DFT results

Calculations on a (100) slab of tetragonal HfCoNiSi<sub>2</sub> in P4/nmm, No. 129 (3.7 Å thick film) with DFT (r2SCAN) yield a DOS within ~0.2 eV of E<sub>F</sub> of 0.717 states/eV per atom.
With DFT (PBEsol), we obtain for the (11-20) surface of TaCu in R-3m (8.3 Å film) (remark: doubtful) a DOS within ~0.2 eV of E<sub>F</sub> of 0.864 states/eV per atom.
With DFT (PBE), we obtain for hexagonal Co<sub>3</sub>Ge<sub>2</sub> in P-6m2, No. 187 a DOS within ~0.2 eV of E<sub>F</sub> of 0.854 states/eV per atom, a spin polarization near the Fermi level of -26.53 % and a max. atomic spin moment m<sub>s</sub> of 0.820 μB.
With DFT (PBEsol), we obtain for a (11-20) slab of hexagonal ordered Ta<sub>0.5</sub>Nb<sub>0.5</sub>N in P-6m2, No. 187 (5.9 Å thick film) a DOS within ~0.2 eV of E<sub>F</sub> of 0.621 states/eV per atom.
With DFT (PBEsol), we obtain for the (010) surface of Ni2GeSi in Pmc21 (16.9 Å film) a DOS within ~0.2 eV of E<sub>F</sub> of 0.436 states/eV per atom.
With rVV10, we obtain for hexagonal molybdenum monocarbide in P6<sub>3</sub>/mmc, No. 194 a DOS within ~0.2 eV of E<sub>F</sub> of 0.389 states/eV per atom.
Calculations on a (11-20)-oriented film of lutetium diboride (thickness of about 10 Å, with substitution of the outermost Lu by Zr) with DFT (PBEsol) yield a DOS within ~0.2 eV of E<sub>F</sub> of 0.428 states/eV per atom.
Calculations on a (010) slab of orthorhombic Ta<sub>3</sub>CN<sub>2</sub> in Imm2, No. 44 (4.5 Å thick film) with DFT (PBEsol) yield a DOS within ~0.2 eV of E<sub>F</sub> of 0.954 states/eV per atom.
Calculations on a (11-20) slab of trigonal Si<sub>2</sub>CGe in P3m1, No. 156 (5.2 Å thick film) with optB88-vdW yield a DOS within ~0.2 eV of E<sub>F</sub> of 0.489 states/eV per atom.
With PBEsol+D3(BJ), we obtain for a (11-20) slab of cubic elemental sulfur in Pm-3m, No. 221 (5.3 Å thick film) (remark: doubtful) a DOS within ~0.2 eV of E<sub>F</sub> of 0.400 states/eV per atom.
Calculations on a (11-20) slab of hexagonal RuPt in P-6m2, No. 187 (8.2 Å thick film) with DFT-LDA yield a DOS within ~0.2 eV of E<sub>F</sub> of 1.439 states/eV per atom.
Calculations on a (010) slab of orthorhombic YTaSi<sub>2</sub> in Pmc2<sub>1</sub>, No. 26 (5.3 Å thick film) with DFT (PBEsol) yield a DOS within ~0.2 eV of E<sub>F</sub> of 0.881 states/eV per atom.